DFT results

compound; system; method; remark; result
In atom dissolved interstitially in amorphous WSi2; inserted into the largest voids, then relaxed, average over sites; RPBE on r2SCAN geometries; "the same calculation in r2SCAN missed its lab check; a learned potential made the glass; single hops understate the barrier to diffusion"; "barrier of the easiest single hop 1.00 eV; solution energy at the easiest hop's saddle (against bulk In) 2.37 eV"
P atom dissolved interstitially in amorphous Cu50Ta50; inserted into the largest voids, then relaxed, average over sites; PBEsol on r2SCAN geometries; "the same calculation in r2SCAN missed its lab check; a learned potential made the glass; some hops end in hardly any well; other atoms move most in some hops; single hops understate the barrier to diffusion"; barrier of the easiest single hop 0.82 eV
Na atom dissolved interstitially in amorphous W36Si14N50; inserted into the largest voids, then relaxed, average over sites; DFT (r2SCAN); "this method missed its lab check; a learned potential made the glass; the glass settled further at some sites; single hops understate the barrier to diffusion"; "barrier of the easiest single hop 2.34 eV; solution energy at the easiest hop's saddle (against bulk Na) 1.19 eV"
Ga atom dissolved interstitially in amorphous Zr41Si11N48; inserted into the largest voids, then relaxed, average over sites; DFT (r2SCAN); "this method missed its lab check; a learned potential made the glass; the glass settled further at some sites; some hops end in hardly any well; single hops understate the barrier to diffusion"; "barrier of the easiest single hop 1.22 eV; solution energy at the easiest hop's saddle (against bulk Ga) 1.85 eV"
an extra Au atom in amorphous MoN; relaxed from the largest voids, mean over sites; PBEsol on r2SCAN geometries; "the same calculation in r2SCAN missed its lab check; a learned potential made the glass; other atoms move most in some hops; single hops understate the barrier to diffusion"; "barrier of the easiest single hop 1.91 eV; solution energy at the easiest hop's saddle (against bulk Au) 3.38 eV"
Zr atom dissolved interstitially in amorphous WSi2; inserted into the largest voids, then relaxed, average over sites; PBEsol on r2SCAN geometries; "the same calculation in r2SCAN missed its lab check; a learned potential made the glass; the glass settled further at some sites; single hops understate the barrier to diffusion"; "barrier of the easiest single hop 1.67 eV; solution energy at the easiest hop's saddle (against bulk Zr) 0.43 eV"
Nb atom dissolved interstitially in amorphous W4N; inserted into the largest voids, then relaxed, average over sites; RPBE on r2SCAN geometries; "the same calculation in r2SCAN missed its lab check; a learned potential made the glass; some hops end in hardly any well; other atoms move most in some hops; single hops understate the barrier to diffusion"; "barrier of the easiest single hop 2.49 eV; solution energy at the easiest hop's saddle (against bulk Nb) 2.88 eV"
Sb atom dissolved interstitially in amorphous Ta40W35Si25; inserted into the largest voids, then relaxed, average over sites; DFT (r2SCAN); "this method missed its lab check; a learned potential made the glass; single hops understate the barrier to diffusion"; barrier of the easiest single hop 1.89 eV
Y atom dissolved interstitially in amorphous Ru37Ta37N26; inserted into the largest voids, then relaxed, average over sites; RPBE on r2SCAN geometries; "the same calculation in r2SCAN missed its lab check; a learned potential made the glass; some hops end in hardly any well; single hops understate the barrier to diffusion"; "barrier of the easiest single hop 2.40 eV; solution energy at the easiest hop's saddle (against bulk Y) 1.92 eV"
Sb atom dissolved interstitially in amorphous Hf41Si11N48; inserted into the largest voids, then relaxed, average over sites; PBEsol on r2SCAN geometries; "the same calculation in r2SCAN missed its lab check; a learned potential made the glass; single hops understate the barrier to diffusion"; "barrier of the easiest single hop 2.12 eV; solution energy at the easiest hop's saddle (against bulk Sb) 2.95 eV"
Zn atom dissolved interstitially in amorphous TiB2; inserted into the largest voids, then relaxed, average over sites; PBEsol on r2SCAN geometries; "the same calculation in r2SCAN missed its lab check; a learned potential made the glass; the glass settled further at some sites; single hops understate the barrier to diffusion"; barrier of the easiest single hop 1.90 eV
Sb atom dissolved interstitially in amorphous Ta4N5; inserted into the largest voids, then relaxed, average over sites; RPBE on r2SCAN geometries; "the same calculation in r2SCAN missed its lab check; a learned potential made the glass; single hops understate the barrier to diffusion"; barrier of the easiest single hop 2.54 eV
V atom dissolved interstitially in amorphous NbN; inserted into the largest voids, then relaxed, average over sites; RPBE on r2SCAN geometries; "the same calculation in r2SCAN missed its lab check; a learned potential made the glass; the electronic state varies in some hops; the glass settled further at some sites; other atoms move most in some hops; some hops don't start from their lowest state; single hops understate the barrier to diffusion"; "barrier of the easiest single hop 1.55 eV; solution energy at the easiest hop's saddle (against bulk V) 1.26 eV"
an extra Zn atom in amorphous TaB2; relaxed from the largest voids, mean over sites; DFT (r2SCAN); "this method missed its lab check; a learned potential made the glass; other atoms move most in some hops; single hops understate the barrier to diffusion"; "barrier of the easiest single hop 1.64 eV; solution energy at the easiest hop's saddle (against bulk Zn) 2.95 eV"
an extra Hf atom in amorphous Ni50Ta50; relaxed from the largest voids, mean over sites; RPBE on r2SCAN geometries; "the same calculation in r2SCAN missed its lab check; a learned potential made the glass; other atoms move most in some hops; single hops understate the barrier to diffusion"; barrier of the easiest single hop 1.61 eV
Na atom dissolved interstitially in amorphous Ta4N; inserted into the largest voids, then relaxed, average over sites; PBEsol on r2SCAN geometries; "the same calculation in r2SCAN missed its lab check; a learned potential made the glass; single hops understate the barrier to diffusion"; "barrier of the easiest single hop 2.00 eV; solution energy at the easiest hop's saddle (against bulk Na) 4.54 eV"